According to MS1, a (001) film of Mg4PdBi (about 10 Å thick (on the ordered crystal's own axes)) has a density of states within about 0.2 eV of the Fermi level of 0.337 states/eV per atom.
At the LDA level, the (110) surface of IrIn2 (space group Fm-3m) (11.2 Å film) (remark: doubtful: it includes the strain energy of another functional's geometry) shows a surface energy of 1.21 J/m².
At the PBEsol level, Si substituting for Ga (site 2 of 4) in Ga4Al2P3Sb3 (space group P3m1) (1 in 12) (remark: doubtful) shows a substitution energy of 0.87 eV.
At the PET-OMAD-S (machine-learned potential) level, In₃GaAl₂P₆ (space group C222, no. 21) shows an energy of formation of -0.34 eV per atom.
According to HSE06, the (10-10) surface of La4AuAg2Ga (space group R-3m) (7.6 Å film) has a density of states within about 0.2 eV of the Fermi level of 0.760 states/eV per atom.
According to optB88-vdW, Hf₂CoSn(100) (space group P2₁/m, no. 11) (t_film = 5.4 Å) (remark: doubtful: it includes the strain energy of another functional's geometry) has a surface energy of 1.44 J/m².
According to r2SCAN+D3(BJ)-ATM, the neutral Zn vacancy in ZrCu₄Zn (space group F4̄3m, no. 216) (vs. pure elements, 24 atoms/cell) has a defect formation energy of 2.08 eV.
According to HSE06, vanadium at the In position in chalcopyrite AgInS₂ (space group I4̄2d, no. 122) (1 out of 10) has a calculated widest gap near the Fermi level of 1.703 eV, a calculated gap between filled and empty levels of 1.703 eV, a net spin moment of the cell of 2 μB and a largest spin moment on one atom of 1.809 μB. As measured, undoped AgInS2 (chalcopyrite, I-42d) has a band gap of 1.9 eV.